Sm9Ga4 (space group I4/m, no. 87) / r2SCAN (remark: 4f moments left out) / net magnetic moment: 0.0 μB/atom
SmCuO3 (space group Pnma) / r2SCAN+U (remark: 4f moments left out) / net magnetic moment: 0.0 μB/atom
CoNi2 (space group I4/mmm, no. 139) / r2SCAN / net magnetic moment: 1.1 μB/atom
Fe2GaAs2 (space group Pm) / r2SCAN / net magnetic moment: 0.0 μB/atom
Ra2HfSi2O8 (space group P4bm, no. 100) / r2SCAN / net magnetic moment: 0.0 μB/atom
Cs2Co2PtTe6 (space group P21/c) / r2SCAN / net magnetic moment: 0.0 μB/atom
Ag2BeSiSe4 (space group Pmn21, no. 31) / r2SCAN / net magnetic moment: 0.0 μB/atom
Cs2ICl5 (space group P21/m, no. 11) / r2SCAN / net magnetic moment: 0.0 μB/atom
CaCo2O4 (space group Cmcm, no. 63) / r2SCAN (remark: the magnetic order is undecided) / net magnetic moment: 0.0 μB/atom
YGaN2 (space group I-42d, no. 122) / r2SCAN / net magnetic moment: 0.0 μB/atom
K3Na3Ni4O8 (space group P1, no. 1) / r2SCAN (remark: the magnetic order is undecided) / net magnetic moment: 0.1 μB/atom
TiIrPt6BeSi (space group I4mm, no. 107) / r2SCAN / net magnetic moment: 0.0 μB/atom
L12 FeNi3 / r2SCAN / net magnetic moment: 1.3 μB/atom; vs lab value: saturation moment per atom = 1.2 μB (Cu3Au type, 0 K, ordered state)
SiO(SeO3) (space group C2/m, no. 12) / r2SCAN+rVV10 / net magnetic moment: 0.0 μB/atom
Sc8N7 (space group Fm-3m, no. 225) / r2SCAN / net magnetic moment: 0.0 μB/atom
Be8BC3 (space group Pm-3m, no. 221) / r2SCAN / net magnetic moment: 0.0 μB/atom
Rb9In5As8 (space group Ccce, no. 68) / r2SCAN+rVV10 / net magnetic moment: 0.0 μB/atom
Cu3AgSnP10 (space group R3m, no. 160) / HSE06 / net magnetic moment: 0.0 μB/atom
Tl2AgGa3Al4S12 (space group P21, no. 4) / r2SCAN / net magnetic moment: 0.0 μB/atom
AlHCl2 (space group Immm, no. 71) / r2SCAN+rVV10 / net magnetic moment: 0.0 μB/atom
La2Nb12W3O37 (space group C2/m, no. 12) / r2SCAN (remark: the magnetic order is undecided) / net magnetic moment: 0.0 μB/atom
Si13Se2 (space group P-4m2, no. 115) / r2SCAN+rVV10 / net magnetic moment: 0.0 μB/atom
SrCa3Si8 (space group P-3m1, no. 164) / r2SCAN / net magnetic moment: 0.0 μB/atom
TaMnCo2 (space group Fm-3m, no. 225) / r2SCAN / net magnetic moment: 1.5 μB/atom